Calculated properties

We ran DFT-PBE on Ba2CaNb3O9 [Cmmm] (+2% uniaxial strain along [100], other dimensions held) and found that its DOS within ~0.4 eV of EF is 0.242 states/eV per atom.

When TaW2MoSe8 [Pmm2] (+1% biaxial strain in the (010) plane) is calculated with rev-vdW-DF2 (remark: doubtful), the DOS within ~0.4 eV of EF is 0.254 states/eV per atom.

We ran PBE+D3 on rhombohedral elemental bismuth [No. 166] (remark: doubtful: the k-mesh, or the interpolation on it, may be too coarse) and found that its DOS within ~0.4 eV of EF is 0.203 states/eV per atom.

We ran DFT-PBE on Si3P4 [No. 227] (remark: doubtful) and found that its DOS within ~0.4 eV of EF is 0.331 states/eV per atom.

When TaWMo2Se8 [Pmm2] (+2.25% biaxial strain in the (010) plane, other dimensions held) is calculated with GFN1-xTB (tight binding), the DOS within ~0.4 eV of EF is 0.304 states/eV per atom, the strain energy per atom is 10.31 meV atom⁻¹ and the half-trace of the in-plane stress tensor (compression negative) is 3.643 GPa.

We ran DFT-PBEsol on Be12Pt [I4/mmm] (+2.25% uniaxial strain along [001], other dimensions held) and found that its DOS within ~0.4 eV of EF is 0.155 states/eV per atom.

When Sr3NbZr2O9 [No. 123] is calculated with DFT-PBE (remark: doubtful), the DOS within ~0.4 eV of EF is 0.156 states/eV per atom.

We ran DFT-PBEsol on ZrVP [Pnma] and found that its DOS within ~0.4 eV of EF is 0.506 states/eV per atom.

We ran DFT-r2SCAN on WSi3C4 [No. 156] (+1.5% biaxial strain in the (0001) plane) and found that its DOS within ~0.4 eV of EF is 0.176 states/eV per atom, its strain energy per atom is 8.022 meV atom⁻¹ and its half-trace of the in-plane stress tensor (compression negative) is 7.615 GPa.

We ran revPBE on Mo7RuN8 [No. 164] and found that its DOS within ~0.4 eV of EF is 0.487 states/eV per atom.

We ran DFT-PBEsol on ruthenium diboride [No. 59] and found that its DOS within ~0.4 eV of EF is 0.248 states/eV per atom.

We ran DFT-PBEsol on Si3Sb4 [No. 176] (remark: doubtful) and found that its DOS within ~0.4 eV of EF is 0.279 states/eV per atom.

When Mo3ReS8 [No. 44] (-1% biaxial strain in the (010) plane) is calculated with GFN1-xTB (tight binding) (remark: doubtful: it relaxed to a cell whose proportions differ from the given one's by over 8%), the DOS within ~0.4 eV of EF is 0.228 states/eV per atom, the strain energy per atom is 2.082 meV atom⁻¹ and the half-trace of the in-plane stress tensor (compression negative) is -1.836 GPa.

When NaTl [Cmmm] is calculated with PBE+D3, the DOS within ~0.4 eV of EF is 0.504 states/eV per atom.

When NbMo3S8 [P-6m2] (+1.5% biaxial strain in the (0001) plane) is calculated with GFN1-xTB (tight binding) (remark: doubtful: it relaxed to a cell whose proportions differ from the given one's by over 8%), the DOS within ~0.4 eV of EF is 0.236 states/eV per atom, the strain energy per atom is 4.351 meV atom⁻¹ and the half-trace of the in-plane stress tensor (compression negative) is 2.540 GPa.

When TaSi5C5Sn [No. 156] is calculated with DFT-PBEsol, the DOS within ~0.4 eV of EF is 0.274 states/eV per atom.